First-principles data

Formula  System  Theory  Remark  Lower of the two P vibrational frequencies perpendicular to the path (host atoms fixed) [cm^-1]  Upper transverse-mode frequency of phosphorus in the rigid-lattice approximation [cm^-1]
transition state for P penetration into the Cu(100) surface  θ = 1.7 P atoms nm⁻², between the preferred surface site and the preferred subsurface site 2.15–4.3 Å deep  rev-vdW-DF2  the saddle leads to a state with a displaced host atom  397  399